DFT results

α-cristobalite SiO2(101) with 4.9 single silanols per nm², reaction O-SiH3* + MeOH → O-SiH2(OMe)* + H2 (co-reactant's ligand exchange; following O-H* + SiH3(NiPr2) → O-SiH3* + HNiPr2; the grafted Si is bonded to one O of the surface), 1.63 nm² cell / transition-state theory on HSE06-D3(BJ)//r2SCAN+rVV10 with a ωB97M-V cluster correction (remark: r2SCAN+rVV10 missed its lab check on barriers; a higher saddle may lie on the way) / log10 k for the surface reaction of the adsorbed reactant (k in s⁻¹, 300 °C) -2.6 / log10 k for the surface reaction of the adsorbed reactant (k in s⁻¹, 400 °C) -0.7
β-Si$_{3}$N$_{4}$(0001) with surface group densities of 6.0 nm⁻² for OH and 6.0 nm⁻² for NH, etch step (*N)2(*NH)SiF + HF(g) + HF(g) → (*N)2SiF2···*NH2 + HF(g) (HF adding across the Si-N back bond (to *NH), with a second HF as the proton's relay), cell area 1.50 nm² / transition-state theory on RPBE//r2SCAN+rVV10 (remark: r2SCAN+rVV10 missed its lab check on barriers; a higher saddle may lie on the way; the products lie above the transition state; the surface is metastable, as it has a lower form) / log₁₀ of the surface reaction rate constant k (s⁻¹) from the adsorbed state at 25 °C -5.5 / log₁₀ of the surface reaction rate constant k (s⁻¹) from the adsorbed state at 250 °C 1.9 / log₁₀ of the surface reaction rate constant k (s⁻¹) from the adsorbed state at 600 °C 5.8
Cl-terminated Ge(100)-(2×1) (one Cl per dimer atom), etch step (*Ge)2(*GeCl)GeCl + HF(g) → (*Ge)2GeClF + *GeHCl (HF breaking the Ge-Ge dimer bond), cell area 1.28 nm² / transition-state theory on HSE06-D3(BJ)//r2SCAN+rVV10 (remark: r2SCAN+rVV10 missed its lab check on barriers) / log₁₀ of the surface reaction rate constant k (s⁻¹) from the adsorbed state at 25 °C -14.0 / log₁₀ of the surface reaction rate constant k (s⁻¹) from the adsorbed state at 250 °C -2.6
bare Si(100) with asymmetric dimers in a p(2×2) arrangement, reaction SiCl3* → SiCl2* + Cl* (further dissociation; following Si2Cl6 → SiCl3* + SiCl3*; the grafted Si is bonded to one Si of the surface; SiCl3 = trichlorosilyl), 1.18 nm² supercell / transition-state theory on r2SCAN+rVV10 (remark: not checked against measurements; the path was followed in a higher electronic state) / log10 of k in 1/s for the activated step at a temperature of 100 °C 2.4 / log10 of k in 1/s for the activated step at a temperature of 200 °C 4.7 / log10 of k in 1/s for the activated step at a temperature of 300 °C 6.2 / log10 of k in 1/s for the activated step at a temperature of 400 °C 7.3